PW91 gives Ge$_5$C$_7$ [P3m1, no. 156] a mean atomic volume of 11.9 Å^3/atom.
HSE03 gives Pb$_3$STe$_2$ [I4/mmm, no. 139] (under biaxial strain of -0.8% in the (001) plane) a calculated energy gap of 0.53 eV.
PBEsol gives BaPbZr$_2$O$_6$ [Pmm2, no. 25] (under biaxial strain of -3% in the (001) plane) a static dielectric constant ε$_0$ of 39.5.
PBE gives Ga$_2$TeSe [Fmmm, no. 69] (under biaxial strain of -0.5% in the (001) plane) a mean atomic volume of 26.4 Å^3/atom.
RPBE+D3 predicts that zincblende gallium bismuthide has a mean atomic volume of 33.1 Å^3/atom.
rev-vdW-DF2 gives Cd$_2$SeTe [P$\bar{4}$m2, no. 115] (remark: without LO-TO splitting) a highest optical phonon frequency at Γ of 163 cm-1.
PBE gives Pt$_3$Cu$_3$Si$_2$ [Pmmm, no. 47] a mean atomic volume of 13.6 Å^3/atom.
LDA predicts that BaAlS$_2$F [P4/mmm, no. 123] has a compression modulus of 85 GPa.
PBE+U predicts that Na$_2$Mn$_2$Si$_2$O$_7$ [Ama2, no. 40] has a maximum local spin moment of 4.580 μ_B.
optB88-vdW gives TaVO5 [Pm] (at 3 GPa) a calculated energy gap of 0.71 eV.
WC predicts that TiWCN [R3m] has a density of states N(E) averaged over approximately E$_F$ ± 0.2 eV of 0.336 states/eV per atom and an average electron speed at the Fermi level of 6.233 10⁵ m/s.
r²SCAN gives YScInN$_3$ [C2/m, no. 12] (C2/m atomic arrangement with 71% mixed pairs) a mean atomic volume of 13.0 Å^3/atom.
r²SCAN gives GeSnO$_4$ [P2$_1$/c, no. 14] a mean atomic volume of 10.6 Å^3/atom.
B3LYP predicts that KBiHf2O6 [Amm2] (at 15 GPa) has a calculated minimum direct band gap of 5.969 eV.
LDA gives BiVO$_2$Se$_2$ [P$\bar{6}$m2, no. 187] (remark: doubtful: it includes the strain energy of another functional's geometry) an enthalpy of formation of -0.77 eV per atom.
PBEsol gives CoAg [P$\bar{6}$m2, no. 187] ([1$\bar{1}$00] axis strained by -3.6%, remaining dimensions unchanged) a density of states N(E) averaged over approximately E$_F$ ± 0.2 eV of 1.149 states/eV per atom, an average electron speed at the Fermi level of 2.983 10⁵ m/s, a spin polarization ratio near the Fermi energy of -74.94 %, a maximum local spin moment of 1.729 μ_B and an axial stress under uniaxial loading (tensile positive) of -10.06 GPa.
r²SCAN predicts that YSc$_2$In$_2$N$_5$ [I4/mmm, no. 139] has a mean atomic volume of 12.7 Å^3/atom.
PET-MAD-S 1.6 (machine-learned potential) gives Sr$_2$SnTiO$_6$ [I4/m, no. 87] (under biaxial strain of -1.5% in the (100) plane) a strain energy of 6.318 meV per atom and an avg. in-plane stress (+ = tension) of -5.486 GPa.
PBE gives BaHf₂O₆Sr [P4/mmm] (+2.25% shear strain between [001] and [110]) a strain energy of 1.950 meV per atom and a shearing stress (τ) of 1.916 GPa.
PBE gives Ti$_3$Mo$_3$Co$_7$ [R3m, no. 160] a density of states N(E) averaged over approximately E$_F$ ± 0.4 eV of 1.197 states/eV per atom.
PBE gives CaCuO2 [P4/mmm] (-4.5% biaxial strain in the (100) plane, other dimensions held) a density of states N(E) averaged over approximately E$_F$ ± 0.2 eV of 0.179 states/eV per atom, an average electron speed at the Fermi level of 6.557 10⁵ m/s, a strain energy of 46.29 meV per atom and an avg. in-plane stress (+ = tension) of -15.32 GPa.
rev-vdW-DF2 predicts that SnMgSTe [R3m, no. 160] has a calculated minimum direct band gap of 0.765 eV.
LDA predicts that In$_2$Pd$_3$Ge [R$\bar{3}$m, no. 166] (in the unit cell of Ca$_2$Pd$_3$Ge) has a density of states N(E) averaged over approximately E$_F$ ± 0.2 eV of 0.578 states/eV per atom.
optB88-vdW predicts that PbMnCl6 [Pmma] has a mean atomic volume of 27.0 Å^3/atom.